With LC-ωPBE-D3(BJ)/SMD//B3LYP-D4, we obtain for the aqueous cleavage of the Si-O bond of Si(CH2SiH3)(OH)2-OSiH3 (a cluster model of a low-k film or a silane's monolayer) by water (3 further explicit waters, in pure water, associative path) (remark: this method missed its lab check) a Gibbs energy barrier at 25 °C (largest rise from the reactants or any minimum reached first) of 102.1 kJ/mol and a log10 of the Eyring rate per bond in s⁻¹ (25 °C, in pure water) of -5.1.

With PBE0-D3(BJ)/SMD//B3LYP-D4, we obtain for hydrolytic cleavage of the silicon–nitrogen bond of the SiCN model compound Si(NH<sub>2</sub>)<sub>3</sub>-NHCH<sub>3</sub> facilitated by aqueous H<sub>3</sub>PO<sub>4</sub> (3 further explicit waters, etchant at 1 mol/L, associative path) (remark: this method missed its lab check; probably overstates the barrier, as another protonated group would leave first; another path, with a much lower barrier, may be taken instead; ωB97M-V's Si-N barriers are far below those from measured etch rates) a Gibbs energy barrier at 25 °C (largest rise from the reactants or any minimum reached first) of 42.9 kJ/mol and a log10 of the Eyring rate per bond in s⁻¹ (25 °C, 1 mol/L of etchant) of 5.3.

With ωB97M-V/C-PCM//B3LYP-D4, we obtain for Si-Si bond cleavage in SiH(OSiH<sub>3</sub>)<sub>2</sub>-SiH<sub>3</sub> (a cluster model of the native oxide on silicon) by OH⁻ in aqueous solution (3 further explicit waters, etchant at 1 mol/L, associative path) (remark: this method missed its lab check; rough, as its top isn't a saddle) a Gibbs energy barrier at 25 °C (largest rise from the reactants or any minimum reached first) of 47.1 kJ/mol and a log10 of the Eyring rate per bond in s⁻¹ (25 °C, 1 mol/L of etchant) of 4.5.

Calculations on the aqueous cleavage of the Hf-O bond of Hf(OH)3-OSi(OH)3 (a cluster model of a silicate of Hf) by HF with H3O⁺ (3 further explicit waters, etchant at 1 mol/L, its parts already together, a path on which the metal first binds the new group) with PBE0-D3(BJ)/SMD//B3LYP-D4 (remark: this method missed its lab check; the metal has fewer neighbors than in many solids, so may react far more easily than its film; the metal may hold too few waters; ωB97M-V's barriers on metals are below measured ones; forms with a further bridge, which can be much lower, were left out) yield a Gibbs energy barrier at 25 °C (largest rise from the reactants or any minimum reached first) of 67.0 kJ/mol and a log10 of the Eyring rate per bond in s⁻¹ (25 °C, 1 mol/L of preassociated etchant) of 1.1.

Calculations on the aqueous cleavage of the Si-O bond of SiF3-OSi(OH)F2 (a cluster model of SiO2) by HF2⁻ (3 further explicit waters, etchant at 1 mol/L, associative path) with r2SCAN-D4/SMD//B3LYP-D4 (remark: this method missed its lab check) yield a Gibbs energy barrier at 25 °C (largest rise from the reactants or any minimum reached first) of 19.8 kJ/mol and a log10 of the Eyring rate per bond in s⁻¹ (25 °C, 1 mol/L of etchant) of 9.3.

Calculations on the aqueous cleavage of the Si-Si bond of SiH3-SiH3 (a cluster model of silicon) by F⁻ with NH4⁺ (3 further explicit waters, etchant at 1 mol/L, its parts already together, an alternative to the lowest path found, associative path) with r2SCAN-D4/SMD//B3LYP-D4 (remark: this method missed its lab check; rough, as a constrained structure stands in for a saddle) yield a Gibbs energy barrier at 25 °C (largest rise from the reactants or any minimum reached first) of 95.6 kJ/mol.

With ωB97M-V/SMD//B3LYP-D4, we obtain for the aqueous-phase water attack that cleaves the Si-C bond of a low-k carbon-doped oxide model (the Si(OH)<sub>2</sub>F-CH<sub>3</sub> cluster) (3 further explicit waters, in pure water, direct path with no adduct) (remark: this method missed its lab check) a Gibbs energy barrier at 25 °C (largest rise from the reactants or any minimum reached first) of 185.7 kJ/mol and a log10 of the Eyring rate per bond in s⁻¹ (25 °C, in pure water) of -19.7.

Calculations on the aqueous cleavage of the Si-N bond of Si(CH3)2(NH2)-NHSiH3 (a cluster model of SiCN) by HF with H3O⁺ (3 further explicit waters, etchant at 1 mol/L, its parts already together, associative path) with r2SCAN-D4/SMD//B3LYP-D4 (remark: this method missed its lab check; ωB97M-V's Si-N barriers are far below those from measured etch rates) yield a Gibbs energy barrier at 25 °C (largest rise from the reactants or any minimum reached first) of 23.9 kJ/mol and a log10 of the Eyring rate per bond in s⁻¹ (25 °C, 1 mol/L of preassociated etchant) of 8.6.

With ωB97M-V/SMD//B3LYP-D4, we obtain for the Si–O bond-breaking step in the wet etching of SiO<sub>2</sub> (modeled by the Si(OSiH<sub>3</sub>)<sub>2</sub>F-OSiH<sub>3</sub> cluster) by aqueous HF with H<sub>3</sub>PO<sub>4</sub> (3 further explicit waters, etchant at 1 mol/L, its parts already together, associative path) (remark: this method missed its lab check) a Gibbs energy barrier at 25 °C (largest rise from the reactants or any minimum reached first) of 60.0 kJ/mol and a log10 of the Eyring rate per bond in s⁻¹ (25 °C, 1 mol/L of preassociated etchant) of 2.3.

With r2SCAN-D4/SMD//B3LYP-D4, we obtain for Si–N bond cleavage in Si(OH)<sub>3</sub>-NH<sub>2</sub> (silicon nitride cluster model) via acid hydrolysis with aqueous H<sub>3</sub>O⁺ (3 further explicit waters, etchant at 1 mol/L, associative path) (remark: this method missed its lab check; ωB97M-V's Si-N barriers are far below those from measured etch rates) a Gibbs energy barrier at 25 °C (largest rise from the reactants or any minimum reached first) of 23.7 kJ/mol and a log10 of the Eyring rate per bond in s⁻¹ (25 °C, 1 mol/L of etchant) of 8.6.

Calculations on the aqueous cleavage of the Ge-Sn bond of Ge(OH)3-SnH3 (a cluster model of GeSn) by HF (3 further explicit waters, etchant at 1 mol/L, an alternative to the lowest path found, associative path) with PBE0-D3(BJ)/SMD//B3LYP-D4 (remark: this method missed its lab check; the vibrations don't confirm a saddle) yield a Gibbs energy barrier at 25 °C (largest rise from the reactants or any minimum reached first) of 142.8 kJ/mol.

With ωB97M-V/C-PCM//B3LYP-D4, we obtain for the aqueous cleavage of the Si-O bond of Si(OSiH3)2(OH)-OH (a cluster model of SiO2) by F⁻ (3 further explicit waters, etchant at 1 mol/L, associative path) (remark: this method missed its lab check) a Gibbs energy barrier at 25 °C (largest rise from the reactants or any minimum reached first) of 76.9 kJ/mol and a log10 of the Eyring rate per bond in s⁻¹ (25 °C, 1 mol/L of etchant) of -0.7.

With LC-ωPBE-D3(BJ)/SMD//B3LYP-D4, we obtain for the oxidation of the Si–H bond in the silicon cluster model SiH<sub>2</sub>(SiH<sub>3</sub>)–H by aqueous H<sub>2</sub>O<sub>2</sub> (3 further explicit waters, etchant at 1 mol/L, one-step oxidation) (remark: this method missed its lab check) a Gibbs energy barrier at 25 °C (largest rise from the reactants or any minimum reached first) of 164.0 kJ/mol and a log10 of the Eyring rate per bond in s⁻¹ (25 °C, 1 mol/L of etchant) of -15.9.

Calculations on the aqueous cleavage of the Si-H bond of Si-H at a corner of a ten-atom cage cut from silicon and capped with H, as on a (111) face (a cluster model of silicon) by HF2⁻ (3 further explicit waters, etchant at 1 mol/L, associative path) with r2SCAN-D4/SMD//B3LYP-D4 (remark: this method missed its lab check) yield a Gibbs energy barrier at 25 °C (largest rise from the reactants or any minimum reached first) of 107.8 kJ/mol and a log10 of the Eyring rate per bond in s⁻¹ (25 °C, 1 mol/L of etchant) of -6.1.

With PBE0-D3(BJ)/SMD//B3LYP-D4, we obtain for the aqueous cleavage of the Si-H bond of Si(GeH3)(SiH3)2-H (a cluster model of SiGe) by OH⁻ (3 further explicit waters, etchant at 1 mol/L, associative path) (remark: this method missed its lab check) a Gibbs energy barrier at 25 °C (largest rise from the reactants or any minimum reached first) of 79.7 kJ/mol and a log10 of the Eyring rate per bond in s⁻¹ (25 °C, 1 mol/L of etchant) of -1.2.

With LC-ωPBE-D3(BJ)/SMD//B3LYP-D4, we obtain for the aqueous oxidation of the Si-H bond of Si(OSiH3)3-H (a cluster model of silicon's native oxide) by H2O2 (3 further explicit waters, etchant at 1 mol/L, multistep oxidation) (remark: this method missed its lab check) a Gibbs energy barrier at 25 °C (largest rise from the reactants or any minimum reached first) of 143.9 kJ/mol and a log10 of the Eyring rate per bond in s⁻¹ (25 °C, 1 mol/L of etchant) of -12.4.

With LC-ωPBE-D3(BJ)/SMD//B3LYP-D4, we obtain for the aqueous cleavage of the Si-O bond of Si(OSiH3)2(SiH3)-OSiH3 (a cluster model of silicon's native oxide) by water (helped by H3PO4) (3 further explicit waters, etchant at 1 mol/L, direct path with no adduct) (remark: this method missed its lab check) a Gibbs energy barrier at 25 °C (largest rise from the reactants or any minimum reached first) of 90.3 kJ/mol and a log10 of the Eyring rate per bond in s⁻¹ (25 °C, 1 mol/L of etchant) of -3.0.

With r2SCAN-D4/SMD//B3LYP-D4, we obtain for the aqueous oxidation of the Si-B bond of Si(OH)3-BH3⁻ (a cluster model of boron-doped silicon) by H2O2 (3 further explicit waters, etchant at 1 mol/L, one-step oxidation) (remark: this method missed its lab check; B3LYP-D4 and ωB97M-V disagree, so the saddle may be misplaced) a Gibbs energy barrier at 25 °C (largest rise from the reactants or any minimum reached first) of 71.6 kJ/mol and a log10 of the Eyring rate per bond in s⁻¹ (25 °C, 1 mol/L of etchant) of 0.2.

Calculations on the aqueous cleavage of the B-O bond of B(OH)2-OPO(OH)2 (a cluster model of borophosphosilicate glass) by acid hydrolysis with H3O⁺ (3 further explicit waters, etchant at 1 mol/L, associative path) with LC-ωPBE-D3(BJ)/SMD//B3LYP-D4 (remark: this method missed its lab check; probably too high, as the hydronium must stay beside the bond) yield a Gibbs energy barrier at 25 °C (largest rise from the reactants or any minimum reached first) of 45.8 kJ/mol and a log10 of the Eyring rate per bond in s⁻¹ (25 °C, 1 mol/L of etchant) of 4.8.

With PBE0-D3(BJ)/SMD//B3LYP-D4, we obtain for aqueous Ge-O scission with HF as the etching species (Ge(OH)<sub>3</sub>-OGe(OH)<sub>3</sub> cluster for GeO<sub>2</sub>) (3 further explicit waters, etchant at 1 mol/L, associative path) (remark: this method missed its lab check) a Gibbs energy barrier at 25 °C (largest rise from the reactants or any minimum reached first) of 30.7 kJ/mol and a log10 of the Eyring rate per bond in s⁻¹ (25 °C, 1 mol/L of etchant) of 7.4.

With r2SCAN-D4/SMD//B3LYP-D4, we obtain for the wet-etch step in which aqueous H<sub>2</sub>O<sub>2</sub> breaks the Mo-O bond of the MoO<sub>3</sub> cluster model MoO<sub>2</sub>(OH)-OMoO<sub>2</sub>OH while keeping its own O-O bond (3 further explicit waters, etchant at 1 mol/L, a path on which the metal first binds the new group) (remark: this method missed its lab check; the metal has fewer neighbors than in many solids, so may react far more easily than its film; the metal may hold too few waters; ωB97M-V's barriers on metals are below measured ones; forms with a further bridge, which can be much lower, were left out) a Gibbs energy barrier at 25 °C (largest rise from the reactants or any minimum reached first) of 35.0 kJ/mol and a log10 of the Eyring rate per bond in s⁻¹ (25 °C, 1 mol/L of etchant) of 6.7.

Calculations on the aqueous cleavage of the Si-O bond of Si(OH)3-OSi(OH)3 (a cluster model of SiO2) by water (helped by H2PO4⁻) (3 further explicit waters, etchant at 1 mol/L, associative path) with r2SCAN-D4/SMD//B3LYP-D4 (remark: this method missed its lab check) yield a Gibbs energy barrier at 25 °C (largest rise from the reactants or any minimum reached first) of 68.8 kJ/mol and a log10 of the Eyring rate per bond in s⁻¹ (25 °C, 1 mol/L of etchant) of 0.7.

With LC-ωPBE-D3(BJ)/SMD//B3LYP-D4, we obtain for Si–O bond cleavage in Si(OH)F<sub>2</sub>-OSiH<sub>3</sub> (a cluster model of SiO<sub>2</sub>) by aqueous NH<sub>2</sub>OH attacking through its O atom (3 further explicit waters, etchant at 1 mol/L, an alternative to the lowest path found, associative path) (remark: this method missed its lab check) a Gibbs energy barrier at 25 °C (largest rise from the reactants or any minimum reached first) of 81.0 kJ/mol.

With ωB97M-V/SMD//B3LYP-D4, we obtain for the aqueous cleavage of the B-N bond of B(OH)2-NHB(NH2)2 (a cluster model of boron nitride) by HF with H3O⁺ (3 further explicit waters, etchant at 1 mol/L, its parts already together, an alternative to the lowest path found, associative path) (remark: this method missed its lab check) a Gibbs energy barrier at 25 °C (largest rise from the reactants or any minimum reached first) of 51.9 kJ/mol.

Calculations on the aqueous cleavage of the Si-Si bond of SiF-Si at a corner of a ten-atom cage cut from silicon and capped with H, as on a (111) face (a cluster model of silicon) by F⁻ (3 further explicit waters, etchant at 1 mol/L, associative path) with PBE0-D3(BJ)/SMD//B3LYP-D4 (remark: this method missed its lab check; rough, as its top isn't a saddle; B3LYP-D4 and ωB97M-V disagree, so the saddle may be misplaced) yield a Gibbs energy barrier at 25 °C (largest rise from the reactants or any minimum reached first) of 86.9 kJ/mol and a log10 of the Eyring rate per bond in s⁻¹ (25 °C, 1 mol/L of etchant) of -2.4.

With ωB97M-V/C-PCM//B3LYP-D4, we obtain for the aqueous cleavage of the Si-C bond of Si(OH)2F-CH2SiH3 (a cluster model of SiC or SiCO) by OH⁻ (3 further explicit waters, etchant at 1 mol/L, associative path) (remark: this method missed its lab check) a Gibbs energy barrier at 25 °C (largest rise from the reactants or any minimum reached first) of 109.0 kJ/mol and a log10 of the Eyring rate per bond in s⁻¹ (25 °C, 1 mol/L of etchant) of -6.3.

With ωB97M-V/SMD//B3LYP-D4, we obtain for the reaction in water in which HO<sub>2</sub>⁻ oxidizes the Si-H bond of Si(GeH<sub>3</sub>)F<sub>2</sub>-H (a molecular model of SiGe) (3 further explicit waters, etchant at 1 mol/L, multistep oxidation) (remark: this method missed its lab check; probably too high, as this functional overestimates saddles with a long O-O bond) a Gibbs energy barrier at 25 °C (largest rise from the reactants or any minimum reached first) of 75.9 kJ/mol, a log10 of the Eyring rate per bond in s⁻¹ (25 °C, 1 mol/L of etchant) of -0.5 and a log10 of the second-order Eyring rate constant per bond in L mol⁻¹ s⁻¹ (25 °C, dilute limit) of 8.2.

Calculations on the Ge–Cl cleavage reaction of Ge(OH)<sub>3</sub>-Cl with OH⁻ in water (3 further explicit waters, etchant at 1 mol/L, associative path) with LC-ωPBE-D3(BJ)/SMD//B3LYP-D4 (remark: this method missed its lab check) yield a Gibbs energy barrier at 25 °C (largest rise from the reactants or any minimum reached first) of 37.3 kJ/mol and a log10 of the Eyring rate per bond in s⁻¹ (25 °C, 1 mol/L of etchant) of 6.3.

With ωB97M-V/C-PCM//B3LYP-D4, we obtain for the aqueous cleavage of the Si-N bond of Si(NH2)2(OH)-NHSiH3 (a cluster model of silicon nitride) by HF2⁻ (3 further explicit waters, etchant at 1 mol/L, associative path) (remark: this method missed its lab check; probably overstates the barrier, as another protonated group would leave first; ωB97M-V's Si-N barriers are far below those from measured etch rates) a Gibbs energy barrier at 25 °C (largest rise from the reactants or any minimum reached first) of 76.7 kJ/mol and a log10 of the Eyring rate per bond in s⁻¹ (25 °C, 1 mol/L of etchant) of -0.6.

With PBE0-D3(BJ)/SMD//B3LYP-D4, we obtain for the aqueous cleavage of the Al-O bond of Al(OH)2(H2O)-OAl(OH)2(H2O) (a cluster model of Al2O3) by OH⁻ (3 further explicit waters, etchant at 1 mol/L, hydrolysis) (remark: this method missed its lab check; the metal has fewer neighbors than in many solids, so may react far more easily than its film; the metal may hold too few waters; ωB97M-V's barriers on metals are below measured ones; forms with a further bridge, which can be much lower, were left out) a Gibbs energy barrier at 25 °C (largest rise from the reactants or any minimum reached first) of 30.9 kJ/mol and a log10 of the Eyring rate per bond in s⁻¹ (25 °C, 1 mol/L of etchant) of 7.4.

With ωB97M-V/SMD//B3LYP-D4, we obtain for Sn-O scission by H<sub>3</sub>PO<sub>4</sub>(aq) in Sn(OH)<sub>3</sub>-OSn(OH)<sub>2</sub>CH<sub>3</sub> (Sn-oxo resist cluster model) (3 further explicit waters, etchant at 1 mol/L, an alternative to the lowest path found, a path on which the metal first binds the new group) (remark: this method missed its lab check; rough, as a constrained structure stands in for a saddle; the metal has fewer neighbors than in many solids, so may react far more easily than its film; the metal may hold too few waters; ωB97M-V's barriers on metals are below measured ones; forms with a further bridge, which can be much lower, were left out) a Gibbs energy barrier at 25 °C (largest rise from the reactants or any minimum reached first) of 52.2 kJ/mol.

With LC-ωPBE-D3(BJ)/SMD//B3LYP-D4, we obtain for the aqueous oxidation of the Si-Si bond of SiH3-SiH3 (a cluster model of silicon) by H2O2 (3 further explicit waters, etchant at 1 mol/L, an alternative to the lowest path found, multistep oxidation) (remark: this method missed its lab check) a Gibbs energy barrier at 25 °C (largest rise from the reactants or any minimum reached first) of 158.4 kJ/mol.